Relaxed structures from a DFT study of atomic Cl adsorbed on Ni-terminated δ-Ni2Si(100) (axes b < a < c) precovered with 5.7 CO per nm²

They can include metastable forms and reference structures, such as a clean host or a free molecule. Learned potentials proposed many of the starting structures, and made any amorphous part.

A slab (C6ClNi48O6Si24), relaxed in rev-vdW-DF2 with the first 32 atoms held:
85
Lattice="10.2355 0 0 -0.551 10.2207 0 0 0 22.5" pbc="T T F"
Ni 0.311 1.679 6
Ni 7.85 4.234 6
Ni 5.154 6.789 6
Ni 2.457 9.344 6
Ni 4.737 0.949 6.646
Ni 2.041 3.504 6.646
Ni 9.58 6.059 6.646
Ni 6.883 8.614 6.646
Si 9.008 0.055 6.872
Si 6.311 2.61 6.872
Si 3.615 5.165 6.872
Si 0.918 7.72 6.872
Si 2.542 1.332 7.232
Si -0.155 3.887 7.232
Si 7.384 6.443 7.232
Si 4.687 8.998 7.232
Ni 8.507 2.226 7.459
Ni 5.81 4.782 7.459
Ni 3.114 7.337 7.459
Ni 0.417 9.892 7.459
Ni 6.777 0.401 8.104
Ni 4.081 2.956 8.104
Ni 1.384 5.511 8.104
Ni 8.923 8.067 8.104
Ni 0.762 2.154 8.508
Ni 8.3 4.709 8.508
Ni 5.604 7.264 8.508
Ni 2.907 9.819 8.508
Ni 9.268 0.329 9.154
Ni 6.571 2.884 9.154
Ni 3.874 5.439 9.154
Ni 1.178 7.994 9.154
Si 5.005 1.216 9.322
Si 2.302 3.782 9.298
Si 9.844 6.335 9.298
Si 7.135 8.896 9.322
Si 6.051 5.045 9.733
Si 0.667 10.146 9.733
Si 8.733 2.465 9.796
Si 3.331 7.566 9.792
Ni 2.803 1.601 9.892
Ni 0.077 4.132 9.9
Ni 7.639 6.718 9.892
Ni 4.901 9.222 9.934
Ni 7.172 0.818 10.551
Ni 1.802 5.953 10.596
Ni 4.57 3.453 10.659
Ni 9.393 8.582 10.659
Ni 5.171 6.763 11.035
Ni 2.43 9.36 11.035
Ni 0.347 1.609 11.068
Ni 7.779 4.266 11.068
Ni 4.71 0.887 11.543
Ni 1.992 3.451 11.5
Ni 9.53 6.007 11.5
Ni 6.824 8.584 11.543
Si 3.519 5.063 12.128
Si 0.822 7.62 12.129
Si 2.515 1.272 12.164
Ni 8.48 2.198 12.2
Si 6.236 2.551 12.152
Si -0.197 3.842 12.209
Si 7.326 6.412 12.165
Si 8.403 10.197 12.152
Ni 3.061 7.281 12.299
Si 4.688 8.998 12.328
Ni 5.764 4.779 12.605
Ni 0.416 9.845 12.606
Ni 6.79 0.413 12.945
Ni 3.983 2.859 12.989
Ni 1.314 5.436 12.958
Ni 8.832 7.963 12.989
Cl 3.892 8.158 14.275
C 5.913 5.044 14.351
C 0.672 10.013 14.351
C 6.789 0.412 14.715
C 3.771 2.647 14.735
C 1.301 5.415 14.729
C 8.641 7.732 14.736
O 5.995 5.208 15.486
O 0.829 10.108 15.486
O 6.801 0.422 15.864
O 3.628 2.495 15.866
O 1.311 5.417 15.878
O 8.507 7.573 15.866

A slab (C6ClNi48O6Si24), relaxed in rev-vdW-DF2 with the first 32 atoms held:
85
Lattice="10.2355 0 0 -0.551 10.2207 0 0 0 22.5" pbc="T T F"
Ni 0.311 1.679 6
Ni 7.85 4.234 6
Ni 5.154 6.789 6
Ni 2.457 9.344 6
Ni 4.737 0.949 6.646
Ni 2.041 3.504 6.646
Ni 9.58 6.059 6.646
Ni 6.883 8.614 6.646
Si 9.008 0.055 6.872
Si 6.311 2.61 6.872
Si 3.615 5.165 6.872
Si 0.918 7.72 6.872
Si 2.542 1.332 7.232
Si -0.155 3.887 7.232
Si 7.384 6.443 7.232
Si 4.687 8.998 7.232
Ni 8.507 2.226 7.459
Ni 5.81 4.782 7.459
Ni 3.114 7.337 7.459
Ni 0.417 9.892 7.459
Ni 6.777 0.401 8.104
Ni 4.081 2.956 8.104
Ni 1.384 5.511 8.104
Ni 8.923 8.067 8.104
Ni 0.762 2.154 8.508
Ni 8.3 4.709 8.508
Ni 5.604 7.264 8.508
Ni 2.907 9.819 8.508
Ni 9.268 0.329 9.154
Ni 6.571 2.884 9.154
Ni 3.874 5.439 9.154
Ni 1.178 7.994 9.154
Si 5.002 1.225 9.294
Si 2.301 3.781 9.303
Si 9.835 6.34 9.323
Si 7.153 8.885 9.32
Si 8.74 2.472 9.75
Si 0.657 10.155 9.737
Si 6.041 5.02 9.788
Si 3.34 7.574 9.797
Ni 2.783 1.587 9.889
Ni 0.071 4.132 9.889
Ni 7.63 6.699 9.931
Ni 4.941 9.256 9.894
Ni 4.49 3.406 10.589
Ni 1.765 5.921 10.562
Ni 7.253 0.893 10.658
Ni 9.423 8.579 10.658
Ni 7.868 4.213 11.031
Ni 5.218 6.815 11.03
Ni 0.248 1.623 11.07
Ni 2.395 9.357 11.066
Ni 4.698 0.882 11.495
Ni 1.966 3.44 11.506
Ni 9.521 6.03 11.544
Ni 6.87 8.576 11.539
Si 6.214 2.507 12.121
Si 8.389 10.211 12.147
Si 2.505 1.296 12.171
Si -0.199 3.869 12.182
Si 3.5 5.047 12.165
Ni 3.09 7.27 12.205
Si 0.858 7.648 12.161
Si 4.647 8.932 12.187
Ni 5.74 4.715 12.291
Si 7.369 6.423 12.307
Ni 8.467 2.221 12.57
Ni 0.412 9.895 12.611
Ni 6.687 0.307 12.99
Ni 4.008 2.861 12.95
Ni 1.327 5.463 12.957
Ni 8.889 8.037 12.992
C 8.639 2.466 14.315
Cl 6.579 5.58 14.259
C 0.625 10.192 14.344
C 6.486 0.085 14.738
C 3.965 2.797 14.719
C 1.265 5.396 14.726
C 8.758 7.919 14.757
O 8.753 2.615 15.45
O 1.304 0.176 15.469
O 3.948 2.765 15.867
O 1.222 5.355 15.873
O 8.687 7.859 15.902
O 5.798 10.15 15.868

A slab (C6ClNi48O6Si24), relaxed in rev-vdW-DF2 with the first 32 atoms held:
85
Lattice="10.2355 0 0 -0.551 10.2207 0 0 0 22.5" pbc="T T F"
Ni 0.311 1.679 6
Ni 7.85 4.234 6
Ni 5.154 6.789 6
Ni 2.457 9.344 6
Ni 4.737 0.949 6.646
Ni 2.041 3.504 6.646
Ni 9.58 6.059 6.646
Ni 6.883 8.614 6.646
Si 9.008 0.055 6.872
Si 6.311 2.61 6.872
Si 3.615 5.165 6.872
Si 0.918 7.72 6.872
Si 2.542 1.332 7.232
Si -0.155 3.887 7.232
Si 7.384 6.443 7.232
Si 4.687 8.998 7.232
Ni 8.507 2.226 7.459
Ni 5.81 4.782 7.459
Ni 3.114 7.337 7.459
Ni 0.417 9.892 7.459
Ni 6.777 0.401 8.104
Ni 4.081 2.956 8.104
Ni 1.384 5.511 8.104
Ni 8.923 8.067 8.104
Ni 0.762 2.154 8.508
Ni 8.3 4.709 8.508
Ni 5.604 7.264 8.508
Ni 2.907 9.819 8.508
Ni 9.268 0.329 9.154
Ni 6.571 2.884 9.154
Ni 3.874 5.439 9.154
Ni 1.178 7.994 9.154
Si 5.008 1.228 9.305
Si 2.299 3.782 9.294
Si 9.843 6.332 9.294
Si 7.148 8.899 9.305
Si 8.743 2.475 9.749
Si 6.062 5.041 9.742
Si 0.663 10.157 9.742
Si 3.36 7.597 9.756
Ni 2.793 1.602 9.89
Ni 0.076 4.131 9.889
Ni 7.639 6.708 9.89
Ni 4.936 9.26 9.903
Ni 4.569 3.434 10.641
Ni 1.83 5.982 10.555
Ni 9.374 8.579 10.641
Ni 7.25 0.9 10.667
Ni 0.242 1.609 11.09
Ni 7.784 4.16 11.09
Ni 5.1 6.727 11.091
Ni 2.398 9.287 11.09
Ni 4.678 0.883 11.505
Ni 1.963 3.453 11.506
Ni 9.532 5.979 11.505
Ni 6.82 8.552 11.504
Si 3.526 5.061 12.027
Si 0.819 7.626 12.027
Si 2.464 1.27 12.152
Si 6.204 2.501 12.164
Si -0.2 3.84 12.194
Si 7.326 6.361 12.152
Si 4.608 8.914 12.186
Si 8.355 10.162 12.163
Ni 3.05 7.27 12.502
Ni 8.464 2.18 12.603
Ni 5.756 4.737 12.593
Ni 0.376 9.835 12.592
Ni 6.66 0.278 12.988
Ni 3.951 2.85 12.967
Ni 1.328 5.452 12.957
Ni 8.824 7.932 12.966
C 5.906 4.968 14.345
C 0.605 9.991 14.344
C 8.653 2.365 14.356
Cl 2.389 6.571 14.594
C 6.429 0.034 14.728
C 3.721 2.647 14.713
C 8.632 7.693 14.713
O 8.768 2.473 15.495
O 6.008 5.109 15.481
O 0.747 10.095 15.48
O 3.563 2.5 15.841
O 8.492 7.528 15.841
O 5.717 10.084 15.853

A slab (C6ClNi48O6Si24), relaxed in rev-vdW-DF2 with the first 32 atoms held:
85
Lattice="10.2355 0 0 -0.551 10.2207 0 0 0 22.5" pbc="T T F"
Ni 0.311 1.679 6
Ni 7.85 4.234 6
Ni 5.154 6.789 6
Ni 2.457 9.344 6
Ni 4.737 0.949 6.646
Ni 2.041 3.504 6.646
Ni 9.58 6.059 6.646
Ni 6.883 8.614 6.646
Si 9.008 0.055 6.872
Si 6.311 2.61 6.872
Si 3.615 5.165 6.872
Si 0.918 7.72 6.872
Si 2.542 1.332 7.232
Si -0.155 3.887 7.232
Si 7.384 6.443 7.232
Si 4.687 8.998 7.232
Ni 8.507 2.226 7.459
Ni 5.81 4.782 7.459
Ni 3.114 7.337 7.459
Ni 0.417 9.892 7.459
Ni 6.777 0.401 8.104
Ni 4.081 2.956 8.104
Ni 1.384 5.511 8.104
Ni 8.923 8.067 8.104
Ni 0.762 2.154 8.508
Ni 8.3 4.709 8.508
Ni 5.604 7.264 8.508
Ni 2.907 9.819 8.508
Ni 9.268 0.329 9.154
Ni 6.571 2.884 9.154
Ni 3.874 5.439 9.154
Ni 1.178 7.994 9.154
Si 5.004 1.22 9.31
Si 2.295 3.78 9.294
Si 9.841 6.327 9.294
Si 7.139 8.895 9.309
Si 6.065 5.046 9.74
Si 3.349 7.586 9.744
Si 0.667 10.161 9.74
Si 8.724 2.456 9.789
Ni 2.799 1.606 9.897
Ni 0.075 4.13 9.898
Ni 7.644 6.714 9.897
Ni 4.906 9.229 9.918
Ni 7.155 0.8 10.556
Ni 4.587 3.426 10.637
Ni 1.827 5.979 10.568
Ni 9.366 8.597 10.637
Ni 0.347 1.655 11.073
Ni 7.825 4.269 11.073
Ni 5.103 6.734 11.09
Ni 2.404 9.291 11.09
Ni 4.683 0.886 11.518
Ni 1.97 3.518 11.516
Ni 9.598 5.989 11.516
Ni 6.824 8.556 11.517
Si 3.59 5.075 12.001
Si 0.83 7.69 12.001
Si 2.489 1.303 12.163
Ni 8.449 2.165 12.182
Si 6.219 2.508 12.176
Si 7.358 6.388 12.163
Si 4.632 8.939 12.24
Si 8.361 10.177 12.174
Si 10.018 3.821 12.261
Ni 3.055 7.275 12.494
Ni 5.806 4.748 12.61
Ni 0.384 9.886 12.61
Ni 6.72 0.339 12.955
Ni 3.973 2.879 12.963
Ni 1.443 5.573 13.04
Ni 8.852 7.955 12.963
C 2.505 6.692 14.21
Cl 0.196 4.258 14.45
C 5.93 5.022 14.359
C 0.65 10.025 14.359
C 6.679 0.276 14.724
C 3.682 2.74 14.705
C 8.73 7.655 14.704
O 2.678 6.871 15.35
O 5.996 5.201 15.493
O 0.824 10.1 15.493
O 3.482 2.638 15.832
O 8.641 7.448 15.831
O 6.66 0.238 15.873
